Simulation summary

Mg4STe3 in Cm, +1% biaxial strain in the (001) plane / PBE0 / calculated VBM–CBM gap 3.3 eV
rhombohedral Nb3TiTa2 in R-3m, no. 166, keeping the Ta2Nb3V lattice / HSE06 / calculated VBM–CBM gap 0.0 eV
TiCuZn in P63/mmc / HSE06 / calculated VBM–CBM gap 0.0 eV
trigonal HgCdBeTe3 in P3m1, no. 156 / HSE06 / calculated VBM–CBM gap 1.3 eV
alpha-silver gallium oxide in R-3m, no. 166 / GW (G0W0@HSE06) / calculated VBM–CBM gap 2.4 eV [observed: band gap = 2.38 eV (α, delafossite)]
monoclinic PdP2 (palladium diphosphide) in C2/c, no. 15, -2.4% strain applied along the [001] axis / B3PW91 / calculated VBM–CBM gap 1.4 eV [observed: unstrained PdP2 (C2/c): band gap = 0.65 eV]
trigonal Al3As2Sb in P31m, no. 157 / TASK / calculated VBM–CBM gap 2.2 eV
orthorhombic InScY2N4 in Cmmm, no. 65 / v2-sregTM / calculated VBM–CBM gap 1.0 eV
trigonal Hg6SSeTe4 in P3m1, no. 156, keeping the Cd6SSeTe4 lattice / BEEF-vdW / calculated VBM–CBM gap 0.0 eV
tetragonal Ag2SrS2 in I4/mmm, no. 139 / HSE06 / calculated VBM–CBM gap 1.5 eV
tetragonal Cu3Nb in P4/nmm, no. 129, keeping the NbAu3 lattice / HSE06 / calculated VBM–CBM gap 0.0 eV
monoclinic Bi2Ba2O2Te3 in C2/m, no. 12 / HSE06 / calculated VBM–CBM gap 1.7 eV